Simulation summary

monoclinic Cl₂H₈HgN₄ [C2/m] by DFT (PBEsol) => hole eff. mass (directional harmonic avg.) 1.751 mₑ, median optical transition energy E_med 8.812 eV
K2Ge2Se5 [P21/c] by vdW-DF-C09 (remark: doubtful) => hole eff. mass (directional harmonic avg.) 2.176 mₑ
monoclinic O₄PtSi₂ [P2₁/c], uniaxial [100] strain of -3% by rev-vdW-DF2 (remark: doubtful) => hole eff. mass (directional harmonic avg.) 0.983 mₑ
monoclinic C₂N₄O₄Se₃ [C2/c] by r2SCAN+D3(BJ) (remark: doubtful) => hole eff. mass (directional harmonic avg.) 4.009 mₑ
Mg6GeO8 [Fm-3m], -0.8% biaxial strain in the (001) plane by r2SCAN meta-GGA (remark: doubtful) => hole eff. mass (directional harmonic avg.) 1.550 mₑ
rhombohedral barium indium oxide (BaIn₂O₄) [R3̄m] by rev-vdW-DF2 (remark: doubtful) => hole eff. mass (directional harmonic avg.) 2.716 mₑ
ZnCd5S2Te4 [P3m1] by TASK => hole eff. mass (directional harmonic avg.) 0.376 mₑ
monoclinic yttrium scandium thallium telluride (YScTl₂Te₄) [P2/m] by r2SCAN meta-GGA => hole eff. mass (directional harmonic avg.) 0.206 mₑ, polycrystalline shear modulus in the Voigt-Reuss-Hill approximation 21.30 GPa, VRH Young's modulus 53.11 GPa, Poisson's ratio (Voigt–Reuss–Hill average) 0.247, speed of sound (longitudinal, polycrystalline) 3.115 km s⁻¹
RbLaS2 [R-3m], on the lattice of RbLaSe2 by rMGGAC (remark: doubtful) => hole eff. mass (directional harmonic avg.) 0.964 mₑ
trigonal strontium magnesium iron oxide (Sr₃MgFe₂O₉) [P3̄m1] by DFT (PBEsol) => hole eff. mass (directional harmonic avg.) 1.193 mₑ, largest local magnetic moment (spin contribution) 2.231 Bohr magnetons
face-centered cubic Kr by DFT-LDA (remark: doubtful) => hole eff. mass (directional harmonic avg.) 1.356 mₑ
monoclinic C₂₀H₁₈ [C2], ε_biax = +2.4% in the (001) plane by r2SCAN+rVV10 => hole eff. mass (directional harmonic avg.) 3.019 mₑ, strain energy per atom 0.197 meV atom⁻¹, avg. in-plane stress (+ = tension) 0.168 GPa
triclinic BeNa₂Se₃SiTe [P1] by r2SCAN meta-GGA => hole eff. mass (directional harmonic avg.) 0.535 mₑ
CaV2O6 [C2/m] by r2SCAN meta-GGA => hole eff. mass (directional harmonic avg.) 3.244 mₑ
rhombohedral beryllium mercury zinc telluride (BeHg₂ZnTe₄) [R3m] by r2SCAN meta-GGA => hole eff. mass (directional harmonic avg.) 0.140 mₑ
triclinic C₆H₂B₂Cl₂O₄ [P1̄], at a pressure of 2 GPa by TASK (remark: doubtful) => hole eff. mass (directional harmonic avg.) 1.586 mₑ
monoclinic Al₅AsP₂Sb₂ [Cc] by r2SCAN meta-GGA => hole eff. mass (directional harmonic avg.) 0.342 mₑ, total-energy difference E − E(ordered Imm2) -3.841 meV atom⁻¹
hexagonal FHLa₂Se₂ [P6̄m2] by rSCAN => hole eff. mass (directional harmonic avg.) 1.001 mₑ
hexagonal MgSeSnTe [P6₃mc] by DFT-LDA => hole eff. mass (directional harmonic avg.) 0.486 mₑ
monoclinic C₁₆H₈Br₂As₂O₂ [P2₁/c] by TASK (remark: doubtful: the cells may differ in a second way, such as a distortion that only some of them made, so their differences needn't come from the stated change) => hole eff. mass (directional harmonic avg.) 0.579 mₑ
rhombohedral lithium rhodium sulfide (LiRhS₂) [R3̄m] by r2SCAN meta-GGA => hole eff. mass (directional harmonic avg.) 1.572 mₑ
hexagonal CCuN [P6mm], ε_biax = -1.2% in the (112̄0) plane by SCAN+rVV10 => hole eff. mass (directional harmonic avg.) 1.978 mₑ, strain energy per atom 5.545 meV atom⁻¹, avg. in-plane stress (+ = tension) -4.870 GPa
4H-CGe [P6₃mc], uniaxial [0001] strain of -4.5% by r2SCAN+D3(BJ)-ATM => hole eff. mass (directional harmonic avg.) 0.387 mₑ, strain energy per atom 38.04 meV atom⁻¹, tension-positive uniaxial stress -23.17 GPa
tetragonal C₂HgN₂ [I4̄2d], +4.5% shear, axes [110] and [001] by rev-vdW-DF2 (remark: doubtful: it relaxed to a cell whose proportions differ from the given one's by over 8%) => hole eff. mass (directional harmonic avg.) 2.081 mₑ, strain energy per atom 0.469 meV atom⁻¹, shear component of the stress tensor 0.171 GPa